First-principles data

DFT-HSE06 gives a pair made of fluorine replacing oxygen and aluminum replacing lanthanum in hexagonal lanthanum sesquioxide in No. 164 (charge 0, spin 1/2, on the O site with 6 La at a mean 2.73 Å, about C1 symmetry, nucleus: La with 7 O at 2.33 to 2.87 Å, 3.7 Å from the atom with the most spin) (remark: the cell is far too small for this state; the isotropic part lacks core polarization) a ¹³⁹La Fermi contact hyperfine coupling of 36.2 MHz and an anisotropic ¹³⁹La hyperfine coupling constant b (A∥ = a + 2b) of 5.06 MHz.